Crystal; Symmetry; System; Functional; Remark; Formation energy [eV/atom]; expt.
CdSnP₂; R3m, No. 160; -; MACE-MPA-0 (machine-learned potential); -; 0.0; CdSnP2 (I-42d): formation enthalpy -89.8 kJ/mol, or -0.233 eV/atom
In2Ga2PSb2As; P1; -; PBE; -; -0.2; -
2H-TaS₂; P6₃/mmc, No. 194; 2D form, 1 layer; optB86b-vdW; doubtful: it includes the strain energy of another functional's geometry; -1.1; -
berlinite-type GaPO₄; -; -; SevenNet-0 (machine-learned potential); -; -2.2; formation enthalpy -1413 kJ/mol (trigonal)